Computed values

- P-3m1 HfS2(0001) with a Fm-3m TaN(100) overlayer: r2SCAN+rVV10 minimum atom–atom distance between film and substrate 2.60 Å, interface dipole potential step ΔV -2.03 eV
- P-3m1 Nd2O2Se(01-11)/Pmn21 Cu2CdSiS4(010): r2SCAN+rVV10 with HSE06 band edges (remark: 4f levels left out) E_v(film) - E_v(substrate) 0.48 eV, E_c(film) - E_c(substrate) 1.10 eV